{"formula": "hydroxyl-covered anatase TiO2(001) with a terminal OH density of 4.7 × 10¹⁴ cm⁻²", "case": "surface O atom (bonded to Ti; accepting an H bond from N, accepting 2 H bonds from O; 0.2 Å below the adsorbate-free surface's top heavy atom) beside reacted SiMe3(NEt2) (turned into C7H20NSi (with H from the slab, with no bond to the surface)), coverage 0.78 per nm²", "xc": "r2SCAN+rVV10", "remark": "the real surface's full reconstruction is left out; other products may be lower", "oxygen–titanium bond length [Å]": 1.72, "shortest H···acceptor distance among hydrogen bonds accepted from O [Å]": 1.53, "acceptor···H separation in the H bond accepted from N–H [Å]": 1.59}
{"formula": "2H-MoS2", "sg": "P63/mmc", "case": "O on S's site next to Ti on Mo's site, 2H polytype, at the measured lattice, charge 0, Cs symmetry", "xc": "r2SCAN", "bond length r(O–Ti) in the defect centre [Å]": 1.990, "net μ_spin [μB]": 0}